Formula	Symmetry	Functional	Magnetic moment [μB per atom]
Si₆AsH₃	Cmc2₁	HSEsol	0.00
AuI (gold monoiodide)	P4/nmm	optB86b-vdW	0.00
Li₃Se₄	P6̄m2	r²SCAN+rVV10	0.00
VThN₃	C2/c	DFT-r2SCAN	0.00